We ran one-shot HSE06 on r2SCAN+rVV10 orbitals and geometries on a free-standing (100) film of 6 cation layers cut from non-polar orthorhombic (Pbcn) ZrO2 (indexed on a 5.0 × 5.6 × 5.2 Å cell, at +1.5% biaxial strain, bare) (remark: not checked against measurements; the Pbcn crystal isn't quite a minimum; the k-mesh can miss a band edge) and found that its E_vac − E_CBM(bulk) averaged over both faces is 2.33 eV.
When a substrate-free Hf₀.₅Zr₀.₅O₂ film 4 cation layers thick, cut parallel to the (001) plane of the tetragonal P42/nmc crystal (indexed on a 3.6 × 3.6 × 5.2 Å cell, Hf and Zr in alternate planes, with 2 H2O taken up on each face per 26 Å² cell) is calculated with one-shot HSE06 on r2SCAN+rVV10 orbitals and geometries (remark: not checked against measurements; it may have no barrier to the lower form; sensitive to the arrangement of H; only metastable; the k-mesh can miss a band edge), the χ (from bulk CBM, face with higher E_vac) is 0.70 eV and the bulk-referenced electron affinity (lower-vacuum-level side) is 0.13 eV.
We ran one-shot HSE06 on r2SCAN+rVV10 orbitals and geometries on a substrate-free HfO₂ film 6 cation layers thick, cut parallel to the (010) plane of the antipolar Pbca crystal (indexed on a 10.0 × 5.2 × 5.0 Å cell, at +1.5% biaxial strain, bare) (remark: not checked against measurements; the k-mesh can miss a band edge) and found that its E_vac − E_CBM(bulk) averaged over both faces is 3.28 eV.